Simulation summary

DFT (LDA) run on φ-Al10Mn3 finished: density of states within about 0.4 eV of the Fermi level = 0.578 states/eV per atom, spin polarisation near the Fermi level = 3.96 %, largest spin moment on one atom = 0.527 μB
DFT (r2SCAN) run on Ti4Cu2O in Fd-3m finished: density of states within about 0.4 eV of the Fermi level = 0.625 states/eV per atom, spin polarisation near the Fermi level = -21.11 %, largest spin moment on one atom = 0.419 μB
WC run on CaPtAl4 in P21/m finished: density of states within about 0.4 eV of the Fermi level = 0.320 states/eV per atom
HSE12s run on YRu2Ga2C in P4/mmm, Fe substituting for Ru, 1 in 8 finished: density of states within about 0.4 eV of the Fermi level = 0.305 states/eV per atom
HSEsol run on Ni3RuSi8 in Fmmm, In incorporated on the Si sublattice, on 1 of 16 sublattice sites finished: density of states within about 0.4 eV of the Fermi level = 0.192 states/eV per atom
r2SCAN+SOC run on BaPd5 in P6/mmm, Ag incorporated on the Pd sublattice (6-fold site), on 1 of 30 sublattice sites finished: density of states within about 0.4 eV of the Fermi level = 0.812 states/eV per atom
HISS run on AuMg2Zn3 in Fmmm, neutral Au antisite on the Mg site (next to 2 Au, 2 Mg and 10 Zn), 36-atom supercell finished: density of states within about 0.4 eV of the Fermi level = 0.237 states/eV per atom
DFT (r2SCAN) run on Mg4NiPtS8 in C2/m finished: density of states within about 0.4 eV of the Fermi level = 0.327 states/eV per atom, energy of mixing from Mg2NiS4 and Mg2PtS4 in the Imma structure = -0.294 meV/atom